| crystal | space group | theory | result |
|---|---|---|---|
| Sc3Ir2Au | P4/mmm | r2SCAN meta-GGA | bulk elastic modulus 151 GPa |
| Bi3Mn2O7 | P2_1 | r2SCAN+U | elastic constant C11 96.3 GPa; elastic constant C12 14.9 GPa; elastic constant C13 32.2 GPa; elastic constant C22 66.6 GPa; elastic constant C23 47.3 GPa; elastic constant C33 119 GPa |
| TiTaCuAu | P4mm | r2SCAN meta-GGA | electronic DOS at the Fermi energy 0.40 per eV per atom |
| C7H5N3O | P2_1/c | r2SCAN+rVV10 | average Bader volume per C atom 9.5 Å³; average Bader volume per H atom 5.4 Å³; average Bader volume per O atom 15.5 Å³; average Bader volume per N atom 16.7 Å³ |
| CaNiAl3 | I4mm | r2SCAN meta-GGA | lightness in the CIE L*a*b* color space 78; CIELAB a* 9; colour coordinate b* 0.00; C*_ab 9 |
| Th2Hg | I4/mcm | r2SCAN meta-GGA | minimum Hg–Hg interatomic distance 2.94 Å; shortest Th–Hg bond length 3.29 Å |
| Ta4Ga2CN | P-3m1 | r2SCAN meta-GGA | electric field gradient V_zz at Ga -12.8 ×10²¹ V/m²; Ga quadrupolar asymmetry parameter η_Q 0.00; magnitude of C_Q(Ga) 53.1 MHz; max. NQR freq. (Ga) 26.5 MHz; electric field gradient V_zz at C 0.42 ×10²¹ V/m²; C quadrupolar asymmetry parameter η_Q 0.00 |
| LaAs2 | P21/c | HSE06 hybrid DFT | calculated electronic band gap 0.4 eV |